DFT results

formula & symmetry & method & compression modulus [GPa] \\
\hline
La$_{2}$S$_{3}$ & No. 62 & r2SCAN+rVV10 & 77 \\